DFT results

crystal; space group; theory; remark; ΔEf [eV atom⁻¹]
AgTe2S; Cm, #8; optB88-vdW; doubtful: it includes the strain energy of another functional's geometry; 0.0
TaBaNO2; P4mm, #99; SevenNet-l3i5 (machine-learned potential); -; -2.3
SnSr4GeO8; C2/m, #12; HSE06 hybrid DFT; doubtful: it includes the strain energy of another functional's geometry; -2.5
Cs2Na2HgP2; R-3m; BLYP+D3(BJ); -; -0.4
AuNbTaHf; F-43m, #216; RPA@r²SCAN; -; 0.0
Ag2SiTe3; Cmc21, #36; PET-OMat-S (machine-learned potential); -; -0.1
RuMnNb2; Fm-3m, #225; DFT-LDA; -; -0.1
SrRu2GeAs; I4mm; HSE06 hybrid DFT; -; -0.7
Ba2CaSe3; P-3m1; SevenNet-l3i5 (machine-learned potential); -; -2.0
ordered Ca0.8Ba0.2Te; I4/mmm, #139; PET-OMAD-S (machine-learned potential); -; -1.6
GaInBP3; Imm2, #44; HSE06 hybrid DFT; doubtful: it includes the strain energy of another functional's geometry; -0.1
InNaS2; P3m1, #156; DFT (PBEsol); -; -0.8
RbCsMgBr2Cl2; I4mm; vdW-DF2; -; -2.3
ordered Sn0.5Si0.5Pb; R3m, #160; HSE06 hybrid DFT; -; 0.3
barium fluorogermanate (BaGeF6); R-3, #148; DFT-LDA; doubtful: it includes the strain energy of another functional's geometry; -3.3
indium(II) oxide (InO); I4/mmm, #139; PBEsol+D3; -; -1.4
ZnCd2MgS4; P-42m, #111; DFT (PBEsol); -; -0.9
LuLiS2; R-3m, #166; PET-OMat-S (machine-learned potential); -; -1.9
Al2In2Te3S3; Cm, #8; r²SCAN+rVV10; -; -0.6
PbCu2O3; Cmmm; r²SCAN+rVV10; doubtful: it includes the strain energy of another functional's geometry; -0.9
Ta2W3N5; P-6m2; r²SCAN+D3(BJ)-ATM; -; -0.7
Ta2SiC; R-3m, #166; PET-MAD-S 1.6 (machine-learned potential); -; -0.5
Al2NiPd3La2; P3m1, #156; r²SCAN+rVV10; doubtful: it includes the strain energy of another functional's geometry; -0.8
MoCr7; I4/mmm; PET-OMat-S (machine-learned potential); -; 0.0